tetragonal ordered Mg0.5Hg0.5GeP2 [I-4, No. 82], under uniaxial strain of +2.4% in the [001] direction, other dimensions fixed by PBEsol+D3 → directional harmonic mean hole mass ⟨1/m_h*⟩⁻¹ 0.196 m0, E_strained − E_unstrained 3.691 meV per atom, uniaxial normal stress (compression negative) 2.333 GPa
tetragonal InSe [I4/mmm, No. 139] by PET-MAD-S 1.6 (machine-learned potential) → average volume per atom 25 Å³ per atom
cubic InNi7O12 [Im-3, No. 204] by r²SCAN → density of states within about 0.4 eV of the Fermi energy 0.329 states/eV per atom, spin polarisation in the vicinity of the Fermi level -10.38 %, largest atomic spin magnetic moment 0.886 μB
triclinic In5AlAs2P4 [P1, No. 1], +1% biaxial strain parallel to (010) by HSE → computed smallest direct gap 1.385 eV, directional harmonic mean hole mass ⟨1/m_h*⟩⁻¹ 0.223 m0, E_strained − E_unstrained 1.845 meV per atom, average in-plane normal stress (+ tensile, − compressive) 1.149 GPa